HSE06 gives CuNb2O6 in C2/m (remark: not the ground state) a heat of formation of -2.3 eV per atom.
PBEsol gives TaMnRh6 in P4/mmm a heat of formation of -0.4 eV per atom.
r²SCAN gives ZnGeSb in P-3m1 a heat of formation of 0.1 eV per atom.
PBEsol gives La6HfNbBi10 in P-31m a heat of formation of -0.8 eV per atom.